First-principles data

Formula  Theory  Remark  log10 doping limit (cm⁻³)
GaAs doped with beryllium (10^19.85 cm⁻³) and tellurium (10^18.8 cm⁻³) and annealed at 475 °C following growth at 1000 °C in 10^−1 bar of hydrogen with anion share 0.65  HSE (33% exact exchange) defect energies in mass action  in holes, at the solubility limit  20.15
800 °C-grown Ge with 10^20.22/cm³ Ga doping  VASP (PBEsol with hybrid band edges)  in holes, at the solubility limit  20.58